Simulation summary

Ag4Zn2Si2Se5S3 in P1 by PBEsol -> K0 63 GPa
TiNbCuAl5 in P4/mmm by PBEsol -> K0 124 GPa
TaReS₂Se₂ in #156 by optB88-vdW -> K0 51 GPa
ordered HgGe₀.₅Si₀.₅As₂ in #82 by PBEsol -> K0 64 GPa
CsRbCdZrO₄ in #82 by PBEsol -> K0 42 GPa
Hf₂CO in #141 by PBEsol -> K0 231 GPa
Na₃LuI₆ in #146 by PET-MAD-S 1.6+D3(BJ) (machine-learned potential) -> K0 17 GPa
HfSiC₂ in #186 by PET-OMat-S (machine-learned potential) -> K0 157 GPa
Cs₃AuCl₂ in #139 by rev-vdW-DF2 -> K0 12 GPa
Cd2Si2PSbAs2 in C2 by MACE-MPA-0 (machine-learned potential) -> K0 59 GPa
Na₂AgCuTe₂ in #187 by PET-MAD-S 1.6+D3(BJ) (machine-learned potential) -> K0 35 GPa
Pb₂BiNbO₆ in #12 by MACE-MPA-0 (machine-learned potential) -> K0 116 GPa
WAlO₄ in #65 by PBEsol -> K0 254 GPa
CsRbGe2F6 in Pm by PBEsol -> K0 14 GPa
La2RuAgC in P4/mmm by vdW-DF2 -> K0 80 GPa
VFeF₆ in #148 by HSE12 -> K0 24 GPa
calcite CaCO3 in R-3c, at 7.5 GPa by PBEsol -> K0 114 GPa [observed: CaCO3 (calcite, R-3c) at ambient pressure: bulk modulus = 76.8 GPa]
Ag₃SeF₂ in #71 by SevenNet-0 (machine-learned potential) (remark: doubtful: it relaxed to a cell whose proportions differ from the given one's by over 8%) -> K0 51 GPa
ScIrSn in #216 by LDA -> K0 137 GPa
Na₂In₃Br₂Cl₃ in #8 by PBEsol -> K0 19 GPa
Li₂Ba₂SbBi in #187 by SevenNet-l3i5 (machine-learned potential) -> K0 32 GPa
BaSr₄N₂Te₂ in #12 by MACE-MPA-0 (machine-learned potential) -> K0 24 GPa
HfRu2P2 in I4/mmm by HSE06 -> K0 246 GPa
PtTa₂S₃Se₃ in #156 by rVV10 -> K0 44 GPa
AgCuTl₂S₄ in #121 by r2SCAN -> K0 59 GPa
Zr₃CN₂ in #164 by PET-OMAD-S (machine-learned potential) -> K0 229 GPa
MnPdNi₄ in #216 by r2SCAN (remark: doubtful) -> K0 181 GPa
Be₂ScWS₃O₃ in #1 by PBEsol -> K0 108 GPa
Hf₂GeN in #194 by SevenNet-0 (machine-learned potential) -> K0 131 GPa
Ca₄Ni in #221 by PBEsol -> K0 26 GPa
BaMg₂SbBi in #156 by r2SCAN -> K0 38 GPa
ordered In₀.₅Ga₀.₅Se in #11 by HISS -> K0 14 GPa